When HfBi2MgO6 (R3) is calculated with MACE-MPA-0 (machine-learned potential), the lowest ω_opt(Γ) (< 0 if imaginary) is 70.90 cm^-1.
When Hf3LaCaLiO9 (P3m1) is calculated with MACE-MPA-0 (machine-learned potential), the lowest ω_opt(Γ) (< 0 if imaginary) is -180.5 cm^-1.